| Compound | Case | Method | Remark | Result |
|---|---|---|---|---|
| As + Os system (two neutral atoms in free space) | lowest electronic state found, relative to the separate atoms | scalar-relativistic ωB97M-V | not checked against measurements | interaction energy (0.35 Å apart) 8609.3 eV; interaction energy (0.4 Å apart) 5875.4 eV; interaction energy (0.45 Å apart) 4142.3 eV; interaction energy (0.5 Å apart) 2971.6 eV; interaction energy (0.6 Å apart) 1552.3 eV; interaction energy (0.7 Å apart) 858.8 eV |
| Mg + I system (two neutral atoms in free space) | lowest electronic state found, relative to the separate atoms | scalar-relativistic CCSD(T) | not checked against measurements | interaction energy (1.1 Å apart) 75.09 eV; interaction energy (1.2 Å apart) 51.81 eV; interaction energy (1.3 Å apart) 36.36 eV; interaction energy (1.4 Å apart) 25.53 eV; interaction energy (1.5 Å apart) 17.64 eV; interaction energy (1.6 Å apart) 11.80 eV |
| Zn + Re system (two neutral atoms in free space) | lowest electronic state found, relative to the separate atoms | scalar-relativistic MP2 | not checked against measurements; lacks spin-orbit coupling, which matters here; less sure, as one determinant describes the pair poorly | interaction energy (1.4 Å apart) 28.86 eV; interaction energy (1.5 Å apart) 19.65 eV |
| Y + Ba system (two neutral atoms in free space) | lowest electronic state found, relative to the separate atoms | scalar-relativistic Hartree-Fock | not checked against measurements | interaction energy (0.35 Å apart) 8386.2 eV; interaction energy (0.4 Å apart) 5755.7 eV; interaction energy (0.45 Å apart) 4135.5 eV; interaction energy (0.5 Å apart) 3076.0 eV; interaction energy (0.6 Å apart) 1781.8 eV; interaction energy (0.7 Å apart) 1049.4 eV |
| Na + As system (two neutral atoms in free space) | lowest electronic state found, relative to the separate atoms | scalar-relativistic ωB97M-V | not checked against measurements | interaction energy (0.2 Å apart) 6959.5 eV; interaction energy (0.25 Å apart) 4421.0 eV; interaction energy (0.3 Å apart) 2898.1 eV; interaction energy (0.35 Å apart) 1966.0 eV; interaction energy (0.4 Å apart) 1375.0 eV; interaction energy (0.45 Å apart) 990.4 eV |
| B + Lu system (two neutral atoms in free space) | lowest electronic state found, relative to the separate atoms | scalar-relativistic r²SCAN | not checked against measurements | interaction energy (0.15 Å apart) 10521.4 eV; interaction energy (0.2 Å apart) 5797.7 eV; interaction energy (0.25 Å apart) 3507.5 eV; interaction energy (0.3 Å apart) 2278.2 eV; interaction energy (0.35 Å apart) 1544.2 eV; interaction energy (0.4 Å apart) 1072.6 eV |
| Ti + W system (two neutral atoms in free space) | lowest electronic state found, relative to the separate atoms | scalar-relativistic Hartree-Fock | not checked against measurements | interaction energy (0.7 Å apart) 649.8 eV; interaction energy (0.8 Å apart) 376.0 eV; interaction energy (0.9 Å apart) 222.0 eV |
| Rb + Ag system (two neutral atoms in free space) | lowest electronic state found, relative to the separate atoms | scalar-relativistic ωB97M-V | not checked against measurements | interaction energy (0.3 Å apart) 10406.2 eV; interaction energy (0.35 Å apart) 7067.3 eV; interaction energy (0.4 Å apart) 5015.5 eV; interaction energy (0.45 Å apart) 3527.7 eV; interaction energy (0.5 Å apart) 2544.3 eV; interaction energy (0.6 Å apart) 1437.9 eV |
| S + Hf system (two neutral atoms in free space) | lowest electronic state found, relative to the separate atoms | scalar-relativistic r²SCAN | not checked against measurements | interaction energy (0.25 Å apart) 10672.0 eV; interaction energy (0.3 Å apart) 6778.1 eV; interaction energy (0.35 Å apart) 4526.2 eV; interaction energy (0.4 Å apart) 3138.8 eV; interaction energy (0.45 Å apart) 2223.4 eV; interaction energy (0.5 Å apart) 1594.0 eV |
| Br + Pd system (two neutral atoms in free space) | lowest electronic state found, relative to the separate atoms | scalar-relativistic PBE0 | not checked against measurements | interaction energy (0.3 Å apart) 9810.2 eV; interaction energy (0.35 Å apart) 6592.4 eV; interaction energy (0.4 Å apart) 4661.6 eV; interaction energy (0.45 Å apart) 3313.1 eV; interaction energy (0.5 Å apart) 2360.2 eV; interaction energy (0.6 Å apart) 1296.1 eV |
| B + Ti system (two neutral atoms in free space) | lowest electronic state found, relative to the separate atoms | scalar-relativistic MP2 | not checked against measurements | interaction energy (0.1 Å apart) 8160.6 eV; interaction energy (0.125 Å apart) 5738.9 eV; interaction energy (0.15 Å apart) 4244.2 eV; interaction energy (0.2 Å apart) 2523.8 eV; interaction energy (0.25 Å apart) 1593.2 eV; interaction energy (0.3 Å apart) 1051.6 eV |
| an isolated pair of neutral H and Sn atoms | lowest electronic state found, relative to the separate atoms | scalar-relativistic r²SCAN | not checked against measurements | interaction energy (1.2 Å apart) 1.728 eV; interaction energy (1.3 Å apart) -0.151 eV; interaction energy (1.4 Å apart) -1.341 eV |
| an isolated pair of neutral Mn and Cu atoms | lowest electronic state found, relative to the separate atoms | scalar-relativistic MP2 | not checked against measurements | interaction energy (0.8 Å apart) 202.4 eV; interaction energy (0.9 Å apart) 123.1 eV; interaction energy (1.2 Å apart) 30.38 eV; interaction energy (1.3 Å apart) 20.22 eV; interaction energy (1.4 Å apart) 12.78 eV; interaction energy (1.5 Å apart) 7.968 eV |
| an isolated pair of neutral S and Ti atoms | lowest electronic state found, relative to the separate atoms | scalar-relativistic Hartree-Fock | not checked against measurements | interaction energy (1.6 Å apart) 4.497 eV; interaction energy (1.8 Å apart) 0.017 eV |
| Ca + Mn system (two neutral atoms in free space) | lowest electronic state found, relative to the separate atoms | scalar-relativistic PBE0 | not checked against measurements | interaction energy (0.5 Å apart) 962.4 eV; interaction energy (0.6 Å apart) 533.2 eV; interaction energy (0.7 Å apart) 289.7 eV; interaction energy (0.8 Å apart) 167.8 eV; interaction energy (0.9 Å apart) 104.1 eV; interaction energy (1 Å apart) 65.82 eV |
| Co + Cd system (two neutral atoms in free space) | lowest electronic state found, relative to the separate atoms | scalar-relativistic ωB97M-V | not checked against measurements | interaction energy (0.3 Å apart) 8220.6 eV; interaction energy (0.35 Å apart) 5533.0 eV; interaction energy (0.4 Å apart) 3848.8 eV; interaction energy (0.45 Å apart) 2772.5 eV; interaction energy (0.5 Å apart) 2025.8 eV; interaction energy (0.6 Å apart) 1065.3 eV |